Calculated properties

- gaseous V(NHMe)4, name: tetrakis(methylamido)vanadium: ωB97X-D3(BJ) net Hirshfeld charge on the V atom 0.45 e, Hirshfeld charge on each methylamido ligand -0.11 e, Hirshfeld spin density on V 0.99, Hirshfeld spin population on each methylamido ligand 0.00